Simulation summary

We ran DFT-HSE06 on Ag substituting for Bi in Sc4ZrNi2Bi (space group Fmmm) (1 in 4) and found that its energy of substitution is 1.35 eV.